crystal, symmetry, case, method, theoretical smallest direct gap [eV]
O7ScSi2Y, #5, -, hybrid DFT (HSE06), 6.835
O2PbSn, -, "2D sheet, +1% in-plane uniaxial strain perpendicular to the shortest lattice vector", hybrid DFT (HSE06), 3.384
HfMgO6SnZn, #146, -, HSE06@PBE, 5.098
CO6Si2, #21, -, HSE06@PBE, 8.036